| Formula | Symmetry | System | Theory | Remark | Result |
|---|---|---|---|---|---|
| hydrogenated amorphous Si network (H12Si108) in which 10% of the atoms are H | - | reaction Si-Si + HBr → Si-Br + H-Si of one molecule with one Si-Si bond, at the bond with the most stable TS found | PBE0-D3(BJ) on r2SCAN+rVV10 geometries | barely checked against measurements; a learned potential made the glass; probably about 0.2 eV too low, to judge by coupled cluster on molecules; the molecule may have easier ways to react; the attacked bond doesn't fully break | ΔE‡ relative to the molecule's lowest minimum beside the bond 0.41 eV |
| Ni replacing Si at the NiSi2(111)/TiN(111) coincidence interface (Si-terminated NiSi2, N-terminated TiN) | - | TiN strained -2.8% and -2.8% to fit a 7:12 surface-cell match at 10.9°, antisite density one per 0.88 nm² | r²SCAN | not checked against measurements; an idealized interface, with no sites tried inside the TiN | E_seg,min (from a substitutional site in bulk NiSi2, negative if bound) 0.68 eV |
| rutile GeO2 | P42/mnm | Ag interstitial defect (Ag(i)), under the most favourable growth conditions for the dopant, Δμ_Ag = 0 eV relative to the elemental phase | r2SCAN with HSE06 band edges | a lower state may be missing; an unsure finite-size correction; not checked against measurements | defect formation energy ΔHD,q (q = +3, EF = EV) 2.17 eV |
| amorphous GeS2 | - | reaction Ge-S + NH3 → Ge-NH2 + H-S of one molecule with one Ge-S bond, at one 2.42 Å bond picked for a low product, with the attacked Ge bonded to 2 S, and the leaving S to 2 Ge at an angle of 89° to the bond | PBE0-D3(BJ) on r2SCAN+rVV10 geometries | a learned potential made the glass; the search may have missed a lower form | calculated Γ-point electronic gap of the cell in the reaction's final state 3.11 eV |
| 2H-AlN | - | defect pair of a B atom occupying an Al lattice site and a native N interstitial (B(Al)–N(i)), charge +1, spin 1, about Cs symmetry, nucleus: N with 1 N at 1.27 Å, 1 B at 1.62 Å and 1 Al at 2.02 Å, part of the defect and with the most spin | HSE06 | the ground state is unsure | smallest-magnitude principal value of the ¹⁴N hyperfine tensor -9.06 MHz; ¹⁴N A-tensor eigenvalue of intermediate magnitude 10.8 MHz; largest-magnitude principal value of the ¹⁴N hyperfine tensor 44.3 MHz; core contribution to A_iso(¹⁴N) -23.6 MHz |
| zinc-blende InP | - | Si atom occupying a P lattice site (Si(P)), charge 0, spin 1/2, about Cs symmetry, nucleus: Si with 4 In at 2.55 to 2.65 Å, part of the defect and with the most spin | r2SCAN on HSE06 geometries | sensitive to the k-mesh; the isotropic part lacks core polarization | isotropic HFCC of ²⁹Si -18.6 MHz; axial component b of the ²⁹Si hyperfine tensor (A∥ = a + 2b) -25.8 MHz |
| amorphous Ga-Zn oxide (Ga:Zn = 1:1) | - | O atom (neighbours Zn at 1.88 Å (which has 4 O), Zn at 1.96 Å (4 O), Zn at 1.97 Å (4 O), Zn at 2.04 Å (3 O); 3.03 Å from the defect) at interstitial H (charge -1; as H on metal; nearest metals Zn at 1.6 Å, Ga at 2.1 Å, Ga at 2.4 Å, Zn at 3.0 Å and Zn at 3.1 Å) | r²SCAN | not checked against measurements; a learned potential made the glass; usually not the lowest form at this charge; without the cell's charged background, about 0.2 eV higher per unit of positive charge; with the core hole its sign may differ | O 1s BE shift (initial state only) vs. mean O BE of the defect-free film -0.24 eV; change in the atom's initial-state O 1s binding energy on introducing the defect -0.68 eV |
| reaction of Zr(OH)3(OZrF2(OH)) with H2O2 in water to yield ZrF2(OH)(OOH) and Zr(OH)4 | - | undissociated species, c = 1 mol/L, pure H2O as implicit solvent only | PBE0-D3(BJ)/SMD//B3LYP-D4 | checked against only a few measurements | ΔG at 25 °C 8.6 kJ mol⁻¹ |
| a bilayer of α-In2Se3-type In2Te3 (fourfold side up) on α-In2Se3-type In2Te3 (fourfold side down) in AbBcA BcAaB stacking | - | sites lettered from the bottom, anions in capitals | rev-vdW-DF2 | not checked against measurements; a layer's own planes slip at some shifts, so it may keep its form only by symmetry; sensitive to the choice of valence shells | interlayer separation measured between the facing planes of atoms 2.831 Å |
| the aqueous cleavage of the Si-O bond of Si(C(CH3)3)(OH)2-OSiH3 (a cluster model of a low-k film or a silane's monolayer) by H3PO4 | - | 3 further explicit waters, etchant at 1 mol/L, associative path | PBE0-D3(BJ)/SMD//B3LYP-D4 | this method missed its lab check | Gibbs free energy barrier at 25 °C (largest rise from the reactants or any preceding minimum) 97.6 kJ mol⁻¹; log10 of the Eyring rate constant per bond (s⁻¹) at 25 °C and 1 M etchant -4.3 |
| 2×1-reconstructed (100) face of germanium with each row consisting of identically oriented SH–Ge–Ge–H dimers | - | band of the bend of SH bonded to Ge and Hf (the higher in wavenumber of 2 such; one mode per cell) at the reacting site after the step S-H* + HfCl4 → S-HfCl3* + HCl, 1.3 nm² per periodic cell | rev-vdW-DF2 | not checked against measurements; the product may have lower forms | IR intensity per cell with the field normal to the surface 0.0 km/mol |
| B at an Ni site in a-Ni50Zr50 | - | mean of the per-site values | RPBE on r2SCAN geometries | not checked against measurements; a learned potential made the glass; only 2 sites gave a value; sites were chosen for an easy hop of the host's atom | solute–vacancy binding energy for an adjacent Ni vacancy (positive = attraction) 0.11 eV; migration barrier into a neighboring Ni vacancy 1.04 eV |
| amorphous In2O3 | - | reaction In-O + H2 → In-H + H-O of one molecule with one In-O bond, at one 2.23 Å bond picked as typical, with the attacked In bonded to 6 O, and the leaving O to 4 In at angles of 101°, 103° and 114° to the bond | PBE0-D3(BJ) on r2SCAN+rVV10 geometries | barely checked against measurements; a learned potential made the glass; probably about 0.2 eV too low, to judge by coupled cluster on molecules; the search is unsure in glasses with a metal; reducing the cations instead may be far more favourable | ETS (vs. free gas + empty glass) 1.67 eV |
| cubic diamond (C) | - | Mo at a substitutional site (Mo(C)), charge 0, spin 1, about Td symmetry, nucleus: C with 4 C at 1.54 to 1.56 Å, 2.96 Å from the atom with the most spin, mean of 12 alike | PBEsol on HSE06 geometries | - | isotropic ¹³C hyperfine coupling constant 0.22 MHz; dipolar ¹³C hyperfine coupling constant T (A∥ = a_iso + 2T) 0.66 MHz; N↑ − N↓ in the atom's Voronoi cell 0.004 electrons |
| V_Si near the interface of Al2O3 on the 4H polytype of SiC, (0001) face | - | depth 5.9 Å in 4H-SiC from interface 1, Si-face (0001) 4H-SiC/Al2O3, 4-fold C-coordinated site | HSE06 | one site in one model; the defect moves or rebonds away from this site; this method missed its lab check | vertical +2-to-+1 level measured from the valence band maximum of 4H-SiC 1.77 eV; reorganisation energy released in charge state +1 after vertical charge transition from +2 0.40 eV; vertical +1-to-+2 level measured from the valence band maximum of 4H-SiC 0.94 eV; reorganisation energy released in charge state +2 after vertical charge transition from +1 0.43 eV; mass-weighted structural difference between the equilibrium geometries in charge states +2 and +1 0.8 amu^½ Å |
| ZB GaAs | - | Na atom occupying a Ga lattice site (Na(Ga)), charge -1, spin 1/2, about C3v symmetry, nucleus: Ga with 4 As at 2.41 to 2.47 Å, 6.71 Å from the atom with the most spin, mean of 3 alike | PBEsol on HSE06 geometries | - | N↑ − N↓ in the atom's Voronoi cell 0.005 electrons |
| hydroxylated (1-102)-oriented α-Al2O3 slab with 4.1 singly coordinated and 4.1 bridging OH groups per nm² | - | Cl atom (bonded to Al of the surface; accepting an H bond from O) of reacted HCl (split into Cl (on Al) and H (on O)), adsorbed at a surface density of 0.82 × 10¹⁴ per cm² | r2SCAN+rVV10 | other products may be lower | adsorbate–surface Cl–Al bond length 2.25 Å; acceptor···H separation in the H bond accepted from O–H 2.08 Å; vertical position with respect to the top non-H surface atom prior to adsorption 0.5 Å |
| N2O* → N2* + O* on Rh(111) precovered with 3.0 PF3/nm² | - | slab cell with a surface area of 1.01 nm² | optB88-vdW//rev-vdW-DF2 | not checked against measurements | reaction energy relative to isolated adsorbed species, without coadsorbate interactions -2.65 eV |
| Ga on In's site beside a vacancy of Se in free-standing monolayer InSe | - | - | r2SCAN+rVV10 | a lower bound, as the guest's own compounds aren't counted; not checked against measurements | neutral-state formation energy at In-rich chemical potentials, with solid gallium as the Ga source 1.49 eV; neutral-state formation energy at Se-rich chemical potentials, with solid gallium as the Ga source 1.49 eV |
| rhombohedral AlLaO3 | - | defect pair of a N atom occupying an O lattice site and a missing La atom (N(O)–v(La)), global-minimum configuration found for each charge state | r²SCAN | rough, as the host's stress is far from linear; the supercell may bias an open shell's anisotropy; not checked against measurements | lowest principal value of the defect elastic dipole, q = +1, Fermi energy at the valence-band maximum (expansion positive) -1.9 eV; intermediate principal value of the elastic dipole tensor (positive = expansive) for charge state +1, Fermi level at the VBM 4.7 eV; largest principal value of the elastic dipole tensor in charge state +1 with the Fermi level at the VBM (positive for lattice expansion) 8.0 eV |
| reaction Mo((CH3)3CN)2(N(CH3)2)2* → Mo((CH3)3CN)2(N(CH3)2)* + N(CH3)2* on Si-terminated Mo3Si(110) | - | - | r2SCAN+rVV10//rev-vdW-DF2 | the same calculation in rev-vdW-DF2 missed its lab check; the barrier may be far too high, as the path may not begin at the reactant's lowest pose | Ea from the adsorbed reactant 1.03 eV |
| MoO2Br2* → MoOBr2* + O* on Mo(110) precovered with 10.7 CO/nm² | - | slab cell with a surface area of 1.12 nm² | optB88-vdW//rev-vdW-DF2 | the same calculation in rev-vdW-DF2 missed its lab check on clean surfaces' barriers; it may split as it lands; the saddle has no imaginary mode on a rigid slab; further bonds break past the saddle | Ea from the adsorbed reactant 0.56 eV |
| gas-phase formation of BI3 and CH4 from BI2CH3 and HI by protonolysis | - | - | ωB97M-V//ωB97X-D3(BJ) | - | molar reaction enthalpy ΔrH at T = 298 K -33.7 kJ mol⁻¹; ΔrG(100 °C, 1 bar) -24.3 kJ mol⁻¹; ΔrG(200 °C, 1 bar) -21.7 kJ mol⁻¹; ΔrG(300 °C, 1 bar) -18.9 kJ mol⁻¹; ΔrG(400 °C, 1 bar) -16.0 kJ mol⁻¹ |
| (110) twin boundary in monoclinic HfO2 with Al substituted on a Hf site | - | charge -1, GB area of 1.15 nm² per solute atom | DD-PBE0 | not checked against measurements; no finite-size charge correction | E_seg,min (from a substitutional site in bulk HfO2, negative if bound) -0.43 eV |
| polar orthorhombic Hf0.5Zr0.5O2 (space group 29) with cation-site Ba at 6.25% and compensating O vacancies on 3.12% of the O sublattice | - | (111)-oriented film at 0% biaxial strain, single Hf15Zr15Ba2O62 special quasirandom structure | r2SCAN+rVV10 | - | Bader charge of Ba (average) 1.53 e; Bader charge of Hf (average) 2.72 e; Bader charge of Zr (average) 2.68 e; Bader charge of O (average) -1.35 e |
| amorphous SiO2 with 4.1 OH per nm² | - | band of the symmetric C-H stretch of CH2 bonded to two C (2 modes per cell) at the reacting site after the step O-H* + SiMe3(NC4H8) → O-SiMe2(NC4H8)* + CH4, 1.5 nm² cell | rev-vdW-DF2 | one small patch, and a learned potential made the glass; the product may have lower forms | avg. bond length (stretching bonds) 1.103 Å |
| gallium zinc oxide (amorphous, 5 Ga per 1 Zn) | - | Ga atom (with a share of the trapped electrons; neighbours O at 1.89, 1.90 and 1.93 Å; nearest metal Ga at 2.63 Å; 1.65 Å from the defect) at an O vacancy (charge 0; the missing O was bonded to 3 Ga; nearest metals Ga at 1.6 Å, Ga at 1.7 Å, Ga at 2.3 Å, Ga at 3.2 Å and Ga at 3.3 Å) | r²SCAN | such values missed their lab check; a learned potential made the glass; includes a lasting rearrangement of the glass | C_Q(⁷¹Ga) -18.8 MHz; electric field gradient asymmetry parameter 0.45 |
| wurtzite GaN | - | defect pair of an As atom occupying a N lattice site and a Sc atom occupying a Ga lattice site (As(N)–Sc(Ga)), +2 charge state, spin-1, near-Cs symmetry | DD-PBE0 on HSE06 geometries | - | total spin-up minus spin-down population of the As atoms 0.78 electrons; total spin-up minus spin-down population of the Ga atoms 0.21 electrons; total spin-up minus spin-down population of the N atoms 1.02 electrons; total spin-up minus spin-down population of the Sc atoms 0.00 electrons |
| the aqueous cleavage of the Si-O bond of Si(OH)3-OH by acid hydrolysis with H3O⁺ | - | 2 further explicit waters, etchant at 1 mol/L, associative path | r2SCAN-D4/SMD//B3LYP-D4 | this method missed its lab check; probably too high, as the hydronium must stay beside the bond | Gibbs free energy barrier at 25 °C (largest rise from the reactants or any preceding minimum) 55.5 kJ mol⁻¹; log10 of the Eyring rate constant per bond (s⁻¹) at 25 °C and 1 M etchant 3.1 |
| 4H-SiC | P63mc | interstitial Ru, 4H polytype, charge +1, spin 1/2, about Cs symmetry, nucleus: C with 4 Si at 1.86 to 1.98 Å and 1 Ru at 2.35 Å, 2.35 Å from the atom with the most spin | HSE06 | rough, as it's sensitive to the k-mesh | principal ¹³C hyperfine coupling constant of smallest magnitude 28.2 MHz; middle principal component of the carbon-13 HFC tensor (ordered by magnitude) 28.8 MHz; ¹³C hyperfine tensor eigenvalue with the largest absolute value 45.4 MHz; core-polarization contribution to the ¹³C isotropic hyperfine coupling constant -4.38 MHz |
| CoAl | Pm-3m | in biaxial tension in (111), equal strains in the plane, free along its normal | r²SCAN | run without spin, though a magnetic state lies lower at the highest stress | Co-Al bond length (most elongated bond) under a biaxial strain of 22% 2.915 Å; Co-Al bond length (most elongated bond) under a biaxial strain of 24% 2.959 Å |
| single H trapped at an O vacancy in amorphous Ga–Sn–O with an Ga:Sn cation ratio of 1:1 | - | charge: +1, H–Sn bonds: 1.93 Å and 2.04 Å, nearest O to H: 2.69 Å | r²SCAN | a learned potential made the glass; this method's wavenumbers just missed their lab check | ω_max of H (harmonic) 1190 cm-1; H Bader charge -0.45 e |